{"compound": "PdRh₄", "system": "(001)-oriented slab, about 14 Å thick ({110} on the underlying cubic axes), with Pt for the outermost Rh", "method": "HISS", "WF [eV]": 5.4}
{"compound": "Rh3Zn2Sb", "space_group": "P-3m1", "system": "(11-20) surface, 8.7 Å film", "method": "SCAN+rVV10", "WF [eV]": 4.9}
{"compound": "ZnTi₂Ge₃", "system": "(110)-oriented slab, about 8 Å thick (on the ordered crystal's own axes), with Zr for the outermost Ti", "method": "HISS", "WF [eV]": 4.0}
{"compound": "Al", "system": "(0001)-oriented slab, about 14 Å thick", "method": "hybrid DFT (HSE06)", "WF [eV]": 4.1}
{"compound": "Mo₂NbSe₄Te₂", "system": "free-standing 2D crystal", "method": "r2SCAN+rVV10", "remark": "doubtful: the cell's symmetry or starting geometry may have kept it from a lower structure", "WF [eV]": 5.3}
{"compound": "MoTa₄(10-11) surface", "space_group": "R-3m", "system": "11.5 Å film", "method": "r2SCAN+rVV10", "WF [eV]": 3.8}
{"compound": "Zr6N5", "space_group": "C2/m", "system": "(110) surface, 13.9 Å film", "method": "r2SCAN+SOC", "WF [eV]": 3.4}
{"compound": "AgLa₂Si", "system": "(010)-oriented slab, about 9 Å thick (on the ordered crystal's own axes), with Cu for the outermost Ag", "method": "DFT (r2SCAN)", "WF [eV]": 2.7}
{"compound": "Ni₅Si(001) surface", "space_group": "Pmmn", "system": "9.8 Å film", "method": "DFT (r2SCAN)", "WF [eV]": 4.5}
{"compound": "InNbTaC(11-20) surface", "space_group": "P-6m2", "system": "6.3 Å film", "method": "SG4", "WF [eV]": 3.7}
{"compound": "ordered W₁.₅Mo₀.₅Cr(110) surface", "space_group": "P4/mmm", "system": "6.5 Å film", "method": "r2SCAN+rVV10", "WF [eV]": 5.0}
{"compound": "AlAu₂(001) surface", "space_group": "Pnma", "system": "17.7 Å film", "method": "DFT (r2SCAN)", "WF [eV]": 4.9}
{"compound": "ordered LaGa₀.₅Al₂.₅(010) surface", "space_group": "Amm2", "system": "9.9 Å film", "method": "DFT-PBEsol", "WF [eV]": 3.5}
{"compound": "Zn₄Mg₅(100) surface", "space_group": "I4/mmm", "system": "17.5 Å film", "method": "DFT (r2SCAN)", "WF [eV]": 3.6}
{"compound": "ZrCuAl", "space_group": "P-6m2", "system": "(11-20) surface, 8.4 Å film", "method": "r2SCAN+SOC", "WF [eV]": 4.3}
{"compound": "AlGa₂PtLa(100) surface", "space_group": "Imm2", "system": "4.3 Å film", "method": "DFT-PBEsol", "WF [eV]": 4.1}
{"compound": "CaRuCuSi2", "system": "(100) film, about 8 Å thick, with Mg for the outermost Ca", "method": "hybrid DFT (HSE06)", "WF [eV]": 4.5}
{"compound": "CuAu₃Hf₂(110) surface", "space_group": "P4mm", "system": "9.8 Å film", "method": "DFT (r2SCAN)", "WF [eV]": 4.5}
{"compound": "ZnAgNiLa₂(010) surface", "space_group": "P2₁/m", "system": "4.5 Å film", "method": "DFT (r2SCAN)", "WF [eV]": 2.9}
{"compound": "Sn₂Ti₂Sc₂O(100) surface", "space_group": "I4/mmm", "system": "4.1 Å film", "method": "DFT-PBEsol", "WF [eV]": 3.5}
{"compound": "In₃Se(10-10) surface", "space_group": "R-3m", "system": "6.8 Å film", "method": "DFT-PBEsol", "WF [eV]": 4.0}
{"compound": "In₂Po₅", "system": "Sn_In in a sheet, 1 in 10", "method": "r2SCAN+D3(BJ)", "WF [eV]": 4.2}
{"compound": "Ni6Zn2N", "system": "(111) film, about 12 Å thick (on the ordered crystal's own axes)", "method": "DFT (r2SCAN)", "WF [eV]": 5.3}
{"compound": "FeNb₅(100) surface", "space_group": "Cmmm", "system": "6.8 Å film", "method": "DFT-PBEsol", "WF [eV]": 4.7}